DFT results

Al3GaNiEu (#63)
functional: r2SCAN
net magnetization: 0.00 Bohr magnetons per atom

GaZnPt (#139)
functional: r2SCAN
net magnetization: 0.00 Bohr magnetons per atom

Bi7Sr2Na (#65)
functional: r2SCAN
net magnetization: 0.00 Bohr magnetons per atom

PdPtAg2 (R-3m)
functional: r2SCAN
cell volume per atom: 16.0 Å³/atom

Ba3FeTa2O9 (P-3m1)
functional: r2SCAN+U
ρ: 7.77 g/cm³
E_hull (compound itself excluded from the hull): -31 meV per atom

Bi2CaTe4 (#166)
functional: r2SCAN+rVV10
ρ: 6.67 g/cm³
E_hull (compound itself excluded from the hull): 23 meV per atom
cohesive energy E_c: 3.19 eV per atom

Sn3Ag4Se5 (#166)
functional: PBE
ρ: 6.47 g/cm³
cohesive energy E_c: 2.95 eV per atom

In3Pt4Rb3 (#65)
functional: r2SCAN
modulus of elasticity in shear: 13 GPa
E: 37 GPa